the reaction of Ta(OH)2Br3 with H2O to form Ta(OH)3Br2 and HBr in the gas phase was studied in ωB97X-D3(BJ), where its bond length r(Ta–Br) (reactant 1, reacting bond) equals 2.43 angstrom, its BO_Mayer(Ta–Br) of the reacting bond in reactant 1 equals 1.16, its Hirshfeld charge q_Ta in reactant 1 equals 0.64 e, its length of the reacting H–O bond in the second reactant equals 0.96 angstrom and its Mayer bond order of the second reactant's reacting hydrogen–oxygen bond equals 1.00.

the reaction of TaBr2F3 with HF to form TaBrF4 and HBr in the gas phase was studied in ωB97X-D3(BJ), where its bond length r(Ta–Br) (reactant 1, reacting bond) equals 2.42 angstrom, its BO_Mayer(Ta–Br) of the reacting bond in reactant 1 equals 1.19, its Hirshfeld charge q_Ta in reactant 1 equals 0.77 e, its length of the reacting H–F bond in the second reactant equals 0.93 angstrom and its Mayer bond order of the second reactant's reacting hydrogen–fluorine bond equals 0.97.